Simulation summary

Calculations on V substituting for Re in Ba2CaReO6 (I4/m) (1 in 4) with DFT-r2SCAN yield a density of states within about 0.4 eV of the Fermi level of 0.356 states/eV per atom. Calculations on tetragonal Ge3 Ni2 Zr1 (I4/mmm, no. 139) with DFT (LDA) yield a density of states within about 0.4 eV of the Fermi level of 0.415 states/eV per atom. With DFT-HSE06, we obtain for a Zr_Hf center in trigonal Ge1 Hf1 Mo1 (P31m, no. 157) (on 1 of 9 sublattice sites) a density of states within about 0.4 eV of the Fermi level of 0.615 states/eV per atom. Calculations on a Co_Ni center in cubic Cu1 Ni1 P1 (F4̄3m, no. 216) (on 1 of 8 sublattice sites) with optB88-vdW yield a density of states within about 0.4 eV of the Fermi level of 0.604 states/eV per atom.